rMS-RPBEl gives PdTeI (001) (P4$_{2}$/mmc, No. 131) (thickness t = 5.6 Å) (remark: doubtful: it includes the strain energy of another functional's geometry) a surface energy γ of 0.13 J/m2.
PBEsol gives Rh$_{3}$Sn$_{4}$ (100) (C2/m, No. 12) (thickness t = 18.8 Å) a surface energy γ of 1.67 J/m2.
WC gives TiCo$_{3}$ (100) (I4/mmm, No. 139) (thickness t = 3.6 Å) (remark: doubtful: it includes the strain energy of another functional's geometry) a surface energy γ of 2.87 J/m2.
MS0 gives the (0001) surface of Ta4Mo (R-3m) (9.4 Å film) a surface energy γ of 3.40 J/m2.
HSE06 gives TaIrCo (10$\bar{1}$0) (P6$_{3}$/mmc, No. 194) (thickness t = 11.0 Å) (remark: doubtful: it includes the strain energy of another functional's geometry) a surface energy γ of 2.68 J/m2.
r2SCAN predicts that Ag$_{2}$PdF$_{4}$ (010) (P2$_{1}$/c, No. 14) (thickness t = 13.1 Å) (remark: doubtful: it includes the strain energy of another functional's geometry) has a surface energy γ of 0.46 J/m2.
PBEsol gives ordered Cs$_{0.6}$Rb$_{0.4}$I (100) (C2/m, No. 12) (thickness t = 22.9 Å) a surface energy γ of 0.22 J/m2.
PET-OMAD-S (machine-learned potential) gives Ir$_{3}$RhAl$_{4}$ (100) (I4/mmm, No. 139) (thickness t = 6.3 Å) a surface energy γ of 2.09 J/m2.
optB88-vdW predicts that YPd$_{2}$Ge$_{2}$ (100) (I4/mmm, No. 139) (thickness t = 6.3 Å) (remark: doubtful: it includes the strain energy of another functional's geometry) has a surface energy γ of 1.47 J/m2.
r2SCAN+D3(BJ)-ATM predicts that Zr$_{2}$PdH$_{2}$ (100) (I4/mmm, No. 139) (thickness t = 6.3 Å) has a surface energy γ of 1.98 J/m2.
PBEsol gives the (0001) surface of Ag3InGa3 (P63/mmc) (9.5 Å film) a surface energy γ of 0.58 J/m2.
vdW-DF predicts that Zr$_{2}$N (001) (I4$_{1}$/amd, No. 141) (thickness t = 11.9 Å) (remark: doubtful: it includes the strain energy of another functional's geometry) has a surface energy γ of 1.66 J/m2.
HSEsol predicts that Cu$_{3}$Si (0001) (P6$_{3}$/mmc, No. 194) (thickness t = 4.1 Å) (remark: doubtful: it includes the strain energy of another functional's geometry) has a surface energy γ of 1.34 J/m2.
HSE06 predicts that Ti$_{4}$C$_{2}$AsP (11$\bar{2}$0) (P$\bar{6}$m2, No. 187) (thickness t = 4.7 Å) (remark: doubtful: it includes the strain energy of another functional's geometry) has a surface energy γ of 2.33 J/m2.
PET-OMAD-S (machine-learned potential) gives the (100) surface of YTi2Rh2 (I4/mmm) (8.4 Å film) a surface energy γ of 1.65 J/m2.
LDA (VWN) gives SrPd$_{2}$In (10$\bar{1}$0) (P6$_{3}$/mmc, No. 194) (thickness t = 11.9 Å) (remark: doubtful: it includes the strain energy of another functional's geometry) a surface energy γ of 1.27 J/m2.
HSE06 predicts that the (110) surface of Rb2CoO3 (Cmce) (7.8 Å film) (remark: not the ground state; doubtful: it includes the strain energy of another functional's geometry) has a surface energy γ of 0.49 J/m2.
PBEsol gives MgAs$_{2}$O$_{6}$ (11$\bar{2}$0) (P$\bar{3}$1m, No. 162) (thickness t = 4.8 Å) a surface energy γ of 1.23 J/m2.
r2SCAN+D3(BJ)-ATM gives IrRh$_{4}$ (110) (I4/m, No. 87) (thickness t = 12.7 Å) a surface energy γ of 3.08 J/m2.
HSE06 predicts that the (11-20) surface of Hf2ZrTiN4 (R-3m) (7.9 Å film) (remark: doubtful: it includes the strain energy of another functional's geometry) has a surface energy γ of 2.85 J/m2.
PET-OMat-S (machine-learned potential) predicts that the (11-20) surface of ZrNb2CrC4 (R3m) (6.3 Å film) has a surface energy γ of 2.55 J/m2.
PET-OMAD-S (machine-learned potential) gives SnBr$_{2}$ (10$\bar{1}$1) (P6$_{3}$/m, No. 176) (thickness t = 8.1 Å) a surface energy γ of 0.12 J/m2.
vdW-DF-cx predicts that Ti$_{2}$Au (001) (I4/mmm, No. 139) (thickness t = 16.7 Å) has a surface energy γ of 3.02 J/m2.
MS-PBEl predicts that the (11-20) surface of In3AlP4 (R-3m) (5.7 Å film) (remark: doubtful: it includes the strain energy of another functional's geometry) has a surface energy γ of 0.71 J/m2.
HSEsol gives the (110) surface of Sc4PS4 (I4/m) (11.5 Å film) (remark: doubtful: it includes the strain energy of another functional's geometry) a surface energy γ of 1.17 J/m2.
r2SCAN predicts that the (100) surface of Hg2Zn3Se5 (Imm2) (8.2 Å film) has a surface energy γ of 0.30 J/m2.
r2SCAN predicts that TaCu$_{5}$ (101) (P4/mmm, No. 123) (thickness t = 7.8 Å) has a surface energy γ of 2.02 J/m2.
PBEsol gives NbMoN (110) (P4/nmm, No. 129) (thickness t = 8.7 Å) a surface energy γ of 2.45 J/m2.
HSE06 predicts that Ba$_{2}$YO$_{3}$F (100) (P4/nmm, No. 129) (thickness t = 8.7 Å) has a surface energy γ of 0.60 J/m2.
LDA predicts that the (110) surface of Ga2SnTe (I-42d) (10.9 Å film) (remark: doubtful: it includes the strain energy of another functional's geometry) has a surface energy γ of 0.59 J/m2.
HISS gives the (100) surface of Ti4MoN4 (I4/m) (9.9 Å film) (remark: doubtful: it includes the strain energy of another functional's geometry) a surface energy γ of 2.56 J/m2.
PBEsol predicts that the (110) surface of rock-salt PbTe (Fm-3m) (13.7 Å film) has a surface energy γ of 0.35 J/m2.